Simulation summary

Q: What does r²SCAN+SOC give for the Al$_{4}$PtRh$_{3}$ (110) surface [P4/mmm, #123] (10.4 Å thick film)?
A: The density of states N(E) averaged over approximately E$_{F}$ ± 0.2 eV is 0.360 states/eV per atom.

Q: What does PBEsol give for the AlCo$_{2}$Si (110) surface [Fm$\bar{3}$m, #225] (3.9 Å thick film)?
A: The density of states N(E) averaged over approximately E$_{F}$ ± 0.2 eV is 0.873 states/eV per atom and the max. atomic spin moment m$_{s}$ is 0.000 Bohr magnetons.

Task: estimate the r²SCAN+D3(BJ) result for a 2D sheet of titanium ditelluride (TiTe$_{2}$) [P6$_{3}$mc, #186] (layer count 3).
Answer: density of states N(E) averaged over approximately E$_{F}$ ± 0.2 eV 0.416 states/eV per atom

Task: estimate the PBEsol result for the RhRu$_{5}$Ta$_{6}$ (100) surface [C2/m, #12] (6.2 Å thick film).
Answer: density of states N(E) averaged over approximately E$_{F}$ ± 0.2 eV 0.930 states/eV per atom